## Cr₂Ni₆Rh intermetallic (Fmmm)
DFT-r2SCAN results
field gradient Vzz (Cr): -0.58 ×10²¹ V/m²
field gradient's asymmetry (Cr): 0.59
quadrupole coupling size (Cr): 2.11 MHz
highest NQR line (Cr): 1.11 MHz
field gradient Vzz (Rh): -6.42 ×10²¹ V/m²
field gradient's asymmetry (Rh): 0.53

## NaAuGeTe₃ (P2₁/m)
r2SCAN+rVV10 results
field gradient Vzz (Na): -0.57 ×10²¹ V/m²
field gradient's asymmetry (Na): 0.15
quadrupole coupling size (Na): 1.44 MHz
highest NQR line (Na): 0.724 MHz
field gradient Vzz (Ge): -4.82 ×10²¹ V/m²
field gradient's asymmetry (Ge): 0.58

## BaPtZnSn2 (P4/nmm)
DFT-r2SCAN results
field gradient Vzz (Ba): 6.59 ×10²¹ V/m²
field gradient's asymmetry (Ba): 0.00
quadrupole coupling size (Ba): 37.6 MHz
highest NQR line (Ba): 18.8 MHz
field gradient Vzz (Zn): -3.26 ×10²¹ V/m²
field gradient's asymmetry (Zn): 0.00

## Ba2CuScO4 (P4/mmm)
DFT-r2SCAN results
field gradient Vzz (Ba): 13.1 ×10²¹ V/m²
field gradient's asymmetry (Ba): 0.00
quadrupole coupling size (Ba): 74.7 MHz
highest NQR line (Ba): 37.4 MHz
field gradient Vzz (Cu): -10.2 ×10²¹ V/m²
field gradient's asymmetry (Cu): 0.00

## CeZn₂Ga₂ intermetallic (I4/mmm)
DFT-r2SCAN results
field gradient Vzz (Zn): -0.76 ×10²¹ V/m²
field gradient's asymmetry (Zn): 0.02
quadrupole coupling size (Zn): 2.24 MHz
highest NQR line (Zn): 0.672 MHz
field gradient Vzz (Ga): -7.18 ×10²¹ V/m²
field gradient's asymmetry (Ga): 0.00

## FeP₄O₁₂ (C2/c)
r2SCAN+U results
field gradient Vzz (Fe): -2.17 ×10²¹ V/m²
field gradient's asymmetry (Fe): 0.13

## Cd3In2S6 (R3)
r2SCAN+rVV10 results
field gradient Vzz (Cd): -7.90 ×10²¹ V/m²
field gradient's asymmetry (Cd): 0.31

## Cs2SnI2Cl4 (I4/mmm)
r2SCAN+rVV10 results
field gradient Vzz (I): 59.0 ×10²¹ V/m²
field gradient's asymmetry (I): 0.00
quadrupole coupling size (I): 981 MHz
highest NQR line (I): 294 MHz
field gradient Vzz (Cl): 15.7 ×10²¹ V/m²
field gradient's asymmetry (Cl): 0.11

## Hg₂SnBr₈ (mercury tin bromide) (C2/m)
r2SCAN+rVV10 results
field gradient Vzz (Sn): -4.82 ×10²¹ V/m²
field gradient's asymmetry (Sn): 0.25

## Sr₂CeBiO₆ (strontium cerium bismuth oxide) (P2₁/c)
DFT-r2SCAN results
field gradient Vzz (Sr): -5.51 ×10²¹ V/m²
field gradient's asymmetry (Sr): 0.32
quadrupole coupling size (Sr): 40.6 MHz
highest NQR line (Sr): 6.72 MHz
field gradient Vzz (Bi): 4.31 ×10²¹ V/m²
field gradient's asymmetry (Bi): 0.81

## Zr₆ZnN (zirconium zinc nitride) (P1̄)
DFT-r2SCAN results
field gradient Vzz (Zn): 2.43 ×10²¹ V/m²
field gradient's asymmetry (Zn): 0.24
quadrupole coupling size (Zn): 7.16 MHz
highest NQR line (Zn): 2.13 MHz
field gradient Vzz (N): 1.30 ×10²¹ V/m²
field gradient's asymmetry (N): 0.87

## Sc₃NiPd₂Al₃ intermetallic (P6̄2m)
DFT-r2SCAN results
field gradient Vzz (Al): 0.35 ×10²¹ V/m²
field gradient's asymmetry (Al): 0.60
quadrupole coupling size (Al): 1.26 MHz
highest NQR line (Al): 0.356 MHz

## Pa₃Pd₂Si₄ (protactinium palladium silicide) (C2/m)
DFT-r2SCAN results
field gradient Vzz (Pd): 5.93 ×10²¹ V/m²
field gradient's asymmetry (Pd): 0.31
quadrupole coupling size (Pd): 94.6 MHz
highest NQR line (Pd): 27.9 MHz

## CsYCoCl₆ (cesium yttrium cobalt chloride) (C2)
r2SCAN+U+rVV10 results
field gradient Vzz (Co): 8.03 ×10²¹ V/m²
field gradient's asymmetry (Co): 0.22
quadrupole coupling size (Co): 81.6 MHz
highest NQR line (Co): 17.4 MHz

## Ag₂SnSbS₄ (Pmn2₁)
r2SCAN+rVV10 results
field gradient Vzz (Ag): 1.07 ×10²¹ V/m²
field gradient's asymmetry (Ag): 0.42
field gradient Vzz (Sn): -7.24 ×10²¹ V/m²
field gradient's asymmetry (Sn): 0.21
field gradient Vzz (Sb): 8.25 ×10²¹ V/m²
field gradient's asymmetry (Sb): 0.75

## DyRu₄B₄ (dysprosium ruthenium boride) (I4₁/acd)
DFT-r2SCAN results
field gradient Vzz (Ru): -5.67 ×10²¹ V/m²
field gradient's asymmetry (Ru): 0.87
quadrupole coupling size (Ru): 63.1 MHz
highest NQR line (Ru): 17.0 MHz
field gradient Vzz (B): 0.42 ×10²¹ V/m²
field gradient's asymmetry (B): 0.80